First-principles data

Compound; System; Theory; Remark; Isotropic ²⁹Si hyperfine parameter A_iso [MHz]; Anisotropic part b of the silicon-29 hyperfine interaction (where A∥ = a + 2b) [MHz]
4H-SiC; B–Be complex (B_C–Be_Si), 4H polytype, charge 0, spin 1/2, on the hexagonal site of Si and the quasi-cubic site of C, about Cs symmetry, nucleus: Si with 4 C at 1.86 to 1.90 Å, 3.68 Å from the atom with the most spin, mean of 2 alike; r2SCAN on HSE06 geometries; "this charge is never the stable one; probably depends on the cell's size; the isotropic part lacks core polarization"; 9.09; -0.56